Computed values

At the ωB97X-D3(BJ) level, gaseous ZrCl4(PMe3) (name: tetrachloro(trimethylphosphine)zirconium) shows a Zr-Cl distance (center to ligand) of 2.358 Å, a Zr-P distance of 2.735 Å, a smallest Cl-Zr-Cl angle of 99 degrees, a largest Cl-Zr-Cl angle of 118 degrees, a smallest Cl-Zr-P angle of 80 degrees and a largest Cl-Zr-P angle of 179 degrees.
At the HSE06 hybrid DFT level, a carbon interstitial (C_i) in beta-silicon nitride (charge +1, spin 1/2, about C1 symmetry, nucleus: Si with 4 N at 1.70 to 1.73 Å, 2.54 Å from the atom with the most spin) shows a net spin on the atom (in its Voronoi cell) of 0.023 electrons, a net s spin on the atom (in its PAW sphere) of 0.009 electrons, a net p spin on the atom (in its PAW sphere) of 0.014 electrons and a net d spin on the atom (in its PAW sphere) of 0.004 electrons.